We ran r²SCAN on a (10-11)-oriented surface of hexagonal PtMn3 in P63/mmc and found that its surface energy is 1.76 J/m2.